Calculated properties

We ran r2SCAN+rVV10 on LiIrTe [P63/mmc, hexagonal] and found that its magnetic moment is 0.00 μB/atom.